First-principles data

CsRhSe2 (R3m) | MACE-MPA-0 (machine-learned potential) | ΔH_f -0.65 eV/atom
Sc5GeTe5 (C2/m), (100) surface, 18.1 Å film | HSE06 | E_vac − E_F 3.85 eV
V12CuGe3 (Pmmm), neutral Cu-on-vanadium antisite defect (Cu_V) (site 3 of 5), 32-atom cell | HSE06 | D(E) averaged from about 0.4 eV below to about 0.4 eV above E_F 0.810 states/eV per atom
Ti2Nb2Ge7Si (C2), neutral Nb-site vacancy (V_Nb) (next to 8 Ge and 2 Si), 24-atom cell, from the pure elements | optB86b-vdW (remark: doubtful: it includes the strain energy of another functional's geometry) | formation energy 2.44 eV